{"formula": "SrBeSbH", "sg": "P3m1", "case": "-1.5% uniaxial strain along [0001]", "xc": "HSE", "remark": "without LO-TO splitting", "ω_max(Γ) [cm-1]": 1525}
{"formula": "MgPtRhIn", "sg": "F-43m", "xc": "r²SCAN", "lowest zone-centre optic mode frequency (negative when imaginary) [cm-1]": 123.2}
{"formula": "ZrNbRu2", "sg": "P4/mmm", "xc": "r²SCAN", "ρλ figure of merit for basal-plane transport [10⁻¹⁶ Ω m²]": 10.50, "c-axis resistivity scaling figure of merit (ρ0λ) [10⁻¹⁶ Ω m²]": 8.681}
{"formula": "NbMoRu", "sg": "P4/nmm", "xc": "r²SCAN", "calculated bandgap energy [eV]": 0.00}
{"formula": "KNa4I5", "sg": "R-3m", "xc": "PET-MAD-S 1.6 (machine-learned potential)", "formation energy [eV/atom]": -1.65}
{"formula": "RhPt5", "sg": "C2/m", "case": "uniaxially strained by +3.6% along [100]", "xc": "HSEsol", "mean atomic volume [Å^3/atom]": 14.6}
{"formula": "MgScGe2", "sg": "P4/mmm", "xc": "r²SCAN", "density of states within about 0.2 eV of the Fermi energy [states/eV per atom]": 0.436, "direction-averaged ωp [eV]": 7.034, "intraband plasma frequency ωp (E ∥ ab) [eV]": 7.628, "ħω_p,c [eV]": 5.660, "direction-averaged resistivity scaling figure of merit (ρ0λ) [10⁻¹⁶ Ω m²]": 9.388, "ρλ figure of merit for basal-plane transport [10⁻¹⁶ Ω m²]": 8.218}
{"formula": "Cd3Hg3Se5Te", "sg": "P3m1", "xc": "r²SCAN", "crystal density [g/cm^3]": 6.697, "average nearest-neighbor distance ⟨dNN⟩ [Å]": 2.683, "unit-cell parameter a [Å]": 4.404, "lattice parameter c [Å]": 21.57, "mean distance between the mercury site and the 4 closest atoms [Å]": 2.710}
{"formula": "InGa4P2Sb3", "sg": "R3m", "xc": "GGA-PBEsol", "mean atomic volume [Å^3/atom]": 26.1}
{"formula": "Ba2AuSb", "sg": "Fm-3m", "xc": "rSCAN", "mean atomic volume [Å^3/atom]": 35.7}
{"formula": "TiCoMo", "sg": "Imma", "xc": "DFT-LDA", "remark": "doubtful: it includes the strain energy of another functional's geometry", "formation energy [eV/atom]": -0.13}
{"formula": "FrAlTe2", "sg": "P63/mmc", "xc": "GGA-PBEsol", "θD^el [K]": 170.2}